Computed values

Task: estimate the DFT-PBEsol result for hexagonal InGaO3 in P63/mmc (-2.25% uniaxial strain along [11-20], other dimensions held).
Answer: strain energy 5.308 meV per atom and stress along the uniaxial loading direction (positive for tension) -6.674 GPa

Q: What does DFT (LDA) give for Ta2NbSi6 in C222?
A: The mean atomic volume is 14.1 Å3/atom.

Q: What does r2SCAN+rVV10 give for ZnInAlS4 in I-4?
A: The enthalpy of formation is -1.07 eV per atom.

Task: estimate the MACE-MPA-0 (machine-learned potential) result for Al6N2P3As in P3m1.
Answer: elastic constant C44 36.93 GPa, Poisson's ratio (Voigt–Reuss–Hill average) 0.330, empirical-model Hv 5.838 GPa, polycrystalline longitudinal sound velocity 7.337 km s⁻¹, polycrystalline transverse sound velocity 3.698 km s⁻¹ and elastic Debye temperature θD 475.4 K

Q: What does DFT (r2SCAN) give for AlBAsSb in Pmm2 (+4.5% uniaxial strain along [001])?
A: The average DOS within approximately ±0.2 eV of the Fermi level is 0.070 states/eV per atom, the strain energy is 17.31 meV per atom and the stress along the uniaxial loading direction (positive for tension) is 6.009 GPa.

Task: estimate the DFT (r2SCAN) result for Hf6CNO in P312.
Answer: mean atomic volume 15.5 Å3/atom

Q: What does DFT-PBEsol give for FePtNi in I4mm?
A: The lowest zone-center optical phonon frequency (negative if imaginary) is 133.9 1/cm.

Q: What does BEEF-vdW give for Hf2Pd3Ag in P4mm?
A: The bulk modulus is 140 GPa.

Q: What does hybrid DFT (HSE06) give for Au4AgIn in C2/m (ε = +1.6% along [001], all other strain components zero)?
A: The average DOS within approximately ±0.2 eV of the Fermi level is 0.271 states/eV per atom, the strain energy is 2.447 meV per atom and the stress along the uniaxial loading direction (positive for tension) is 2.572 GPa.

Q: What does rVV10 give for SnWMoS6 in Cm (uniaxial [010] strain of -1%)?
A: The lowest zone-center optical phonon frequency (negative if imaginary) is 38.07 1/cm.

Task: estimate the r2SCAN+SOC result for HfZr3Ag2 in P4mm.
Answer: average DOS within approximately ±0.2 eV of the Fermi level 0.496 states/eV per atom

Q: What does DFT-PBEsol give for L12 Pt3Ag (+2.4% biaxial strain parallel to (001))?
A: The calculated E_gap is 0.00 eV.

Q: What does PBEsol+DMFT give for CuPtNiAl3 in P4mm?
A: The maximum PM-phase persistent d-shell moment is 0.031 μB, the max. instantaneous d moment is 0.920 μB and the quasi-particle mass in units of the bare band mass is 1.049.

Q: What does DFT (r2SCAN) give for Ta2Mo3W in Cmmm?
A: The crystal density is 14.12 g/cm^3, the nearest-neighbor distance averaged over all atoms is 2.753 Å, the lattice parameter a is 4.521 Å, the b-axis length is 13.56 Å, the c-axis lattice parameter is 3.197 Å and the average nearest-neighbor distance around Ta (CN = 8) is 2.776 Å.

Task: estimate the MS1 result for SrCu2 in I41/amd.
Answer: average DOS within approximately ±0.2 eV of the Fermi level 0.415 states/eV per atom

Q: What does DFT-PBEsol give for Ca3Sn2PbTe6 in C2/m (-0.5% biaxial strain parallel to (001))?
A: The lowest zone-center optical phonon frequency (negative if imaginary) is 30.68 1/cm.